{"compound": "Fe₃Co₄NiB₄", "space_group": "Amm2, #38", "system": "Zn-for-Fe substitution (next to 4 B, 6 Co, 4 Fe and 1 Ni), 1 in every 9 substituted", "method": "DFT (PBEsol)", "DOS near EF (about ±0.4 eV) [states/eV per atom]": 0.937, "spin polarization around the Fermi energy [%]": -33.49, "total spin magnetic moment of the cell [μ_B]": 23.43, "maximum local spin moment [μ_B]": 1.924}
{"compound": "Ti₃Ni₄", "space_group": "R3̄, #148", "system": "Ta-for-Ni substitution (14-fold site), 1 in every 16 substituted", "method": "DFT-LDA", "DOS near EF (about ±0.4 eV) [states/eV per atom]": 0.931}
{"compound": "TiV₂Ru", "space_group": "F4̄3m, #216", "system": "neutral vanadium-on-Ti antisite, calculated in a cell of 32 atoms", "method": "r2SCAN meta-GGA", "DOS near EF (about ±0.4 eV) [states/eV per atom]": 1.106}
{"compound": "La5CSe4", "space_group": "I4", "method": "r2SCAN meta-GGA", "DOS near EF (about ±0.4 eV) [states/eV per atom]": 0.460}
{"compound": "1T-platinum diselenide", "system": "neutral Se-on-Pt antisite, calculated in a cell of 27 atoms", "method": "r²SCAN+rVV10", "remark": "doubtful", "DOS near EF (about ±0.4 eV) [states/eV per atom]": 0.241}
{"compound": "Y₃InO", "space_group": "Pm3̄m, #221", "system": "Sn-for-In substitution, 1 in every 8 substituted", "method": "N12", "DOS near EF (about ±0.4 eV) [states/eV per atom]": 0.661}
{"compound": "SrAu₁₁Cu", "space_group": "P1̄, #2", "method": "DFT (PBEsol)", "remark": "doubtful", "DOS near EF (about ±0.4 eV) [states/eV per atom]": 0.262}
{"compound": "Ca₅GaGe₂", "space_group": "I4/mcm, #140", "system": "In-for-Ge substitution, 1 in every 8 substituted", "method": "optPBE-vdW", "DOS near EF (about ±0.4 eV) [states/eV per atom]": 0.680}
{"compound": "MnCo₄Ga₃", "space_group": "R3̄m, #166", "method": "DFT (PBEsol)", "remark": "doubtful: the average over energy may be far from the value at the Fermi level itself, and can even change the other way", "DOS near EF (about ±0.4 eV) [states/eV per atom]": 0.625, "spin polarization around the Fermi energy [%]": 32.80}
{"compound": "NiAuSn₄", "space_group": "P4/mmm, #123", "method": "HSE06 hybrid DFT", "DOS near EF (about ±0.4 eV) [states/eV per atom]": 0.368}
{"compound": "Mg₂ZrRh", "space_group": "P4mm, #99", "method": "HSE06 hybrid DFT", "DOS near EF (about ±0.4 eV) [states/eV per atom]": 0.472}
{"compound": "Hf3ZrC2Sn2", "space_group": "P3m1", "system": "neutral C vacancy (next to 3 Hf and 3 Zr), 32-atom cell", "method": "optPBE-vdW", "DOS near EF (about ±0.4 eV) [states/eV per atom]": 0.443}
{"compound": "HfZrBi", "space_group": "Pnma, #62", "method": "r²SCAN+SOC", "DOS near EF (about ±0.4 eV) [states/eV per atom]": 0.709}
{"compound": "Mg3Ru3Ga2B", "space_group": "P-62m", "method": "rev-vdW-DF2", "DOS near EF (about ±0.4 eV) [states/eV per atom]": 0.535}
{"compound": "RhGa4Al", "space_group": "I4/mcm", "method": "HSE06 hybrid DFT", "DOS near EF (about ±0.4 eV) [states/eV per atom]": 0.306}
{"compound": "CaRh₄P₃", "space_group": "P4/mmm, #123", "system": "neutral Rh-site vacancy, calculated in a cell of 32 atoms", "method": "r2SCAN meta-GGA", "DOS near EF (about ±0.4 eV) [states/eV per atom]": 0.376}
{"compound": "Ca₃LaTi₄O₁₂", "space_group": "Pm, #6", "system": "Sc-for-Ti substitution (site 2 of 2), 1 in every 8 substituted", "method": "r2SCAN meta-GGA", "DOS near EF (about ±0.4 eV) [states/eV per atom]": 0.148}
{"compound": "Ru₂NiAgAl₆", "space_group": "C2, #5", "system": "Si-for-Al substitution (site 4 of 6), 1 in every 18 substituted", "method": "BEEF-vdW", "DOS near EF (about ±0.4 eV) [states/eV per atom]": 0.302}
{"compound": "AgInSn", "space_group": "F4̄3m, #216", "system": "Ga-for-In substitution, 1 in every 8 substituted", "method": "MS-PBEl", "remark": "doubtful", "DOS near EF (about ±0.4 eV) [states/eV per atom]": 0.327}
{"compound": "Ag2SnBiTe4", "space_group": "P2/m", "system": "neutral Sn vacancy, 32-atom cell", "method": "HSE06 hybrid DFT", "DOS near EF (about ±0.4 eV) [states/eV per atom]": 0.314}
{"compound": "AgAl", "space_group": "Pm3̄m, #221", "method": "GAM", "remark": "doubtful", "DOS near EF (about ±0.4 eV) [states/eV per atom]": 0.430}
{"compound": "CsKPt2O4", "space_group": "Pm", "system": "Ba substituting for Cs, 1 in 4", "method": "HSE06 hybrid DFT", "remark": "doubtful: the cells may differ in a second way, such as a distortion that only some of them made, so their differences needn't come from the stated change", "DOS near EF (about ±0.4 eV) [states/eV per atom]": 0.287}
{"compound": "B2 MoW", "space_group": "Pm-3m", "system": "Pb substituting for Mo, 25% Pb", "method": "DFT-LDA", "DOS near EF (about ±0.4 eV) [states/eV per atom]": 0.921}
{"compound": "Hf₄NO", "space_group": "P1̄, #2", "system": "neutral B in an interstitial position, calculated in a cell of 36 atoms", "method": "BEEF-vdW", "DOS near EF (about ±0.4 eV) [states/eV per atom]": 0.452}
{"compound": "Hf₄Zr₃C₃N₄", "space_group": "Cm, #8", "system": "B-for-C substitution (site 2 of 3), 1 in every 9 substituted", "method": "HSE06 hybrid DFT", "DOS near EF (about ±0.4 eV) [states/eV per atom]": 0.196}
{"compound": "La₄Pt₃Au", "space_group": "Pmm2, #25", "method": "HSE06 hybrid DFT", "DOS near EF (about ±0.4 eV) [states/eV per atom]": 0.659}
{"compound": "ZrTi₄NbN₆", "space_group": "P2/m, #10", "system": "neutral Ti-site vacancy (site 1 of 2), calculated in a cell of 24 atoms", "method": "DFT (PBEsol)", "DOS near EF (about ±0.4 eV) [states/eV per atom]": 0.364}
{"compound": "Co₂PtTe₄", "space_group": "Fd3̄m, #227", "system": "neutral Pt-on-Co antisite, calculated in a cell of 28 atoms", "method": "HSE06 hybrid DFT", "DOS near EF (about ±0.4 eV) [states/eV per atom]": 0.276}
{"compound": "LaPd₄Se₂", "space_group": "P4₂/mnm, #136", "system": "S-for-Se substitution, 1 in every 8 substituted", "method": "SCAN", "DOS near EF (about ±0.4 eV) [states/eV per atom]": 0.467}
{"compound": "SrIr2SnSb", "space_group": "P4/nmm", "system": "As substituting for Sn, 12.5% As", "method": "DFT (PBEsol)", "DOS near EF (about ±0.4 eV) [states/eV per atom]": 0.565}
{"compound": "BaNiSnGe₂", "space_group": "I4mm, #107", "system": "Ag-for-Ni substitution, 1 in every 5 substituted", "method": "BEEF-vdW", "DOS near EF (about ±0.4 eV) [states/eV per atom]": 0.404}
{"compound": "Fe3Pd13", "space_group": "Amm2", "system": "Cu substituting for Pd (site 3 of 7), 1 in 26", "method": "DFT (PBEsol)", "DOS near EF (about ±0.4 eV) [states/eV per atom]": 0.948, "spin polarization around the Fermi energy [%]": -35.20, "maximum local spin moment [μ_B]": 3.316}